First-principles data

Al randomly substituted for Au in AuAl2 (Fm-3m) (5.8 per 100 lattice sites, or 17% of the Au sites, atoms at rest, averaged over directions) was studied in LDA + Kubo-Greenwood on PBEsol geometries (remark: not checked against measurements; spin-orbit coupling, which is left out, would probably raise it), where its residual resistivity ρ0 equals 14.7 micro-ohm cm and its specific residual resistivity of the defects ρ0/c equals 2.5 μΩ cm per % of sites.
Within r²SCAN, a Zn atom (bonded to 5 O at 1.90 to 2.18 Å) in low-density a-InGaZnO4 model with ρ = 5.53 g·cm⁻³ (defect-free, quenched sample 6) (remark: such values missed their lab check; a learned potential made the glass) is found to have a ⁶⁷Zn quadrupole coupling constant (C_Q) of -10.5 MHz and an electric-field-gradient (EFG) asymmetry η of 0.58.
Within scalar-relativistic r²SCAN, an isolated pair of neutral Mg and Co atoms (lowest electronic state found) is found to have an energy gap between the two lowest electronic configurations found at 0.7 Å of 0.50 eV, an energy gap between the two lowest electronic configurations found at 0.8 Å of 0.50 eV, an energy gap between the two lowest electronic configurations found at 0.9 Å of 0.60 eV, an energy gap between the two lowest electronic configurations found at 1 Å of 0.82 eV, an energy gap between the two lowest electronic configurations found at 1.2 Å of 0.63 eV and an energy gap between the two lowest electronic configurations found at 1.3 Å of 0.05 eV.
polar Pca2₁ ZrO2 containing Sr on 6.25% of cation sites together with compensating O-site vacancies on 3.12% of O sites ((111) film at -2% biaxial strain, one quasi-random Zr30Sr2O62 cell) was studied in r²SCAN+rVV10 (remark: not checked against measurements), where its unit-cell edge length a equals 5.253 angstrom, its b-axis lattice parameter equals 5.042 angstrom and its cell length c equals 5.113 angstrom.